Calculated properties

Within PBEsol on r2SCAN geometries, Nb on Si's site in TiSi [Pnma] (rich limits set by the pure elements or spontaneous vacancies, ignoring other compounds) (remark: not checked against measurements) is found to have a Nb impurity formation energy in the Ti-rich limit, referenced to bulk Nb of 1.69 eV and a Nb impurity formation energy in the Si-rich limit, referenced to bulk Nb of 3.40 eV.
perovskite BaTiO3 with 1 Ca for Ba and 1 Zr for Ti in 8 formula units (one quasi-random cell, stress-free, space group R3m, pseudocubic axes a ≤ b ≤ c) was studied in GGA-PBEsol (remark: not checked against measurements), where its a-axis length equals 4.004 Å, its b-axis lattice constant equals 4.004 Å, its unit-cell dimension c equals 4.004 Å, its cell volume per formula unit equals 64.21 Å^3, its average inter-octahedral bond angle at the shared anions equals 172.1 deg and its largest absolute difference between a cell angle and 90° equals 0.2 deg.
Within r2SCAN+rVV10, a 6-layer stack of MoS<sub>2</sub> in AbA CaC AbA CaC AbA BcB stacking (sites lettered from the bottom, anions in capitals) (remark: not checked against measurements) is found to have an electrostatic potential offset of layer 2 relative to layer 1 (averaged over each layer's atoms, layers labelled from the bottom) of 61.5 mV, an upward e⁻ transfer (layer 1 → layer 2) of -1.80 ×10¹² cm⁻², an electrostatic potential offset of layer 3 relative to layer 2 (averaged over each layer's atoms, layers labelled from the bottom) of -53.8 mV, an upward e⁻ transfer (layer 2 → layer 3) of 1.79 ×10¹² cm⁻², an electrostatic potential offset of layer 4 relative to layer 3 (averaged over each layer's atoms, layers labelled from the bottom) of 54.2 mV and an upward e⁻ transfer (layer 3 → layer 4) of -1.81 ×10¹² cm⁻².
an adsorbed aluminum cluster of 6 atoms on single-layer MoSe<sub>2</sub> (lowest flat-lying form) was studied in r2SCAN+rVV10, where its r<sub>min</sub>(Al-Al) within the cluster equals 2.58 Å, its nearest-neighbour distance to surface Se equals 2.53 Å, its cluster charge by Bader (QTAIM) partitioning equals 1.60 e, its total Hirshfeld spin moment of the cluster equals 1.1 μB and its cluster adhesion energy referenced to the unrelaxed gas-phase cluster in its supported shape (positive means bound) equals 2.27 eV.
Within HISS, O-site N (N<sub>O</sub>) in α-aluminium oxide [R-3c] (net spin 1 μB at charge +4 and 0 μB at charge +3) (remark: it has rearranged away from the named sites; the same atoms are lower as another defect; an unsure charge correction; such barriers missed their lab check, and real ones can be far lower) is found to have a classical hole capture barrier at charge +3 from the configuration coordinate diagram of 0.17 eV and an activation barrier for capture of a hole at charge +3, Marcus model of 0.17 eV.
Within LAK on r2SCAN geometries, tellurium-doped GaSb (F-43m) with a dopant concentration of 5.5×10²⁰ atoms/cm³ (3.12% of the antimony replaced) (periodic array of neutral dopants, at the undoped r2SCAN+rVV10 lattice, no spin-orbit coupling) (remark: not checked against measurements) is found to have an E<sub>F</sub> − E<sub>C</sub> (rigid-band approximation, undoped host at the same electron concentration) of 0.464 eV and a density of states at E<sub>F</sub> with the host bands unperturbed and E<sub>F</sub> shifted to give the same electron concentration of 3.2e+21 per eV per cm³.
an O vacancy with added H near the interface of SiO<sub>2</sub> on the polar faces of GaN (1.2 Å into the amorphous SiO2 from interface 1, the Ga face, (0001), of GaN against SiO2) was studied in HSE (remark: one site in one model), where its net spin moment, q = 0 equals 1 μB, its distance from the H atom to its nearest bonded neighbor, Si, in the 0 charge state equals 1.533 Å, its intrinsic atomic orbital (IAO) partial charge of H in charge state 0 equals -0.22 e and its largest atomic Hirshfeld spin population, on Ga, charge state 0 equals 0.51 μB.
the gas-phase ligand exchange Rh(acac)(cod) + Al(CH3)2Cl → Rh(cod)Cl + Al(acac)(CH3)2 (acac: acetylacetonate, cod: 1,5-cyclooctadiene) was studied in transition-state theory with Eckart tunneling on PBE0-D3(BJ)//ωB97X-D3(BJ) (remark: not checked against measurements; overstated, as the saddle lies below the reactants), where its log10 k at 100 °C (high-pressure limit, k in cm³ molecule⁻¹ s⁻¹) equals -12.1, its log10 k at 200 °C (high-pressure limit, k in cm³ molecule⁻¹ s⁻¹) equals -13.0, its log10 k at 300 °C (high-pressure limit, k in cm³ molecule⁻¹ s⁻¹) equals -13.6 and its log10 k at 400 °C (high-pressure limit, k in cm³ molecule⁻¹ s⁻¹) equals -13.9.
Within r²SCAN, the Si-F pair (Si<sub>Zr</sub>–F<sub>i</sub>) in baddeleyite (zirconium oxide) (charge -1, C1 symmetry) is found to have a Si–F bond length at the defect of 1.538 Å and a total spin magnetic moment of 0 μB.
An H atom (neighbours Zn at 1.63 Å (which has 3 O), Zn at 1.68 Å (4 O); nearest O at 2.56 and 2.79 Å) at an O vacancy holding one H (charge 0; as H on metal; the missing O was bonded to 2 In and 2 Zn; nearest metals Zn at 1.7 Å, Zn at 1.8 Å, Ga at 2.7 Å, In at 2.7 Å and Ga at 3.3 Å) in amorphous InGaZnO<sub>4</sub> quenched at 270 K/ps was studied in r²SCAN (remark: a learned potential made the glass; it may ionize in a larger cell; this form is never the stable one in HSE06), where its s-channel spin population in the atom's projector augmented-wave sphere equals 0.003 electrons.
Within rev-vdW-DF2, H<sub>2</sub>* → 2 H* on the (111) facet of Al<sub>3</sub>Sc, Al/Sc-terminated and precovered with 4.3 N(CH<sub>3</sub>)<sub>2</sub> per nm² (1.16 nm² cell) (remark: not checked against measurements) is found to have a reaction energy relative to isolated adsorbed species, without coadsorbate interactions of -0.28 eV.
Within optB88-vdW//rev-vdW-DF2, the elementary step SiH<sub>4</sub>* → SiH<sub>3</sub>* + H* on the Si termination of tetragonal WSi<sub>2</sub>(112) at 18.5 nm⁻² W precoverage (1.24 nm² cell) (remark: not checked against measurements; an adsorbed state may be short-lived; it may split as it lands; the layer is metastable) is found to have a reaction energy relative to isolated adsorbed species, without coadsorbate interactions of -1.02 eV.
Within HSE, interstitial H near the Si<sub>2</sub>N<sub>2</sub>O/Si(001) interface (4.5 Å into the amorphous Si2N2O from interface 2, bonded to 1 N at charge +1, bonded to 1 N at charge -1) (remark: one site in one model; one charge is only metastable; its rebonding leaves an atom further out short of a bond; the H stays a proton, with its electrons on the stack's own atoms; its depth differs with its charge; this method missed its lab check; includes rebonding) is found to have a ΔQ (+1/-1) of 11.0 amu^½ Å.
The reaction Si-N + HCl → Si-Cl + H-N of one molecule with one Si-N bond in amorphous Hf2Si2O5N2 (at one 1.7 Å bond picked for a low transition state, with the attacked Si bonded to 3 O and 1 N, and the leaving N to 2 Si and 2 Hf at angles of 88°, 121° and 142° to the bond, with the molecule beside it, before it reacts) was studied in r2SCAN+rVV10 (remark: a learned potential made the glass), where its distance between the attacked Si and the leaving N equals 1.71 Å, its Si(attacked)–Cl(molecule) distance equals 3.19 Å, its r(Cl_mol···H_transferred) equals 1.35 Å and its distance between the leaving N and the transferred H equals 3.70 Å.
Within HSE06 on r2SCAN geometries, an O atom (bonded to 2 In, 1 Ga and 1 Zn at 1.95 to 2.22 Å) in amorphous phase of In-Ga-Zn-O with 3:1:1 cation stoichiometry (defect-free, quenched sample 8) (remark: such values missed their lab check; a learned potential made the glass) is found to have a ¹⁷O NMR quadrupolar coupling parameter C_Q of -2.43 MHz.
Within rev-vdW-DF2, the band of the umbrella of CH3 bonded to Si (2 modes per cell) at the reacting site after the step O-H* + SiMe3(OEt) → O-SiMe2(OEt)* + CH4 on amorphous SiO<sub>2</sub> surface with 4.1 OH groups per nm² (1.5 nm² cell) (remark: such values missed their lab check in r2SCAN+rVV10; one small patch, and a learned potential made the glass; the product may have lower forms) is found to have an ω<sub>harm</sub> (intensity-weighted mean) of 1252 cm-1.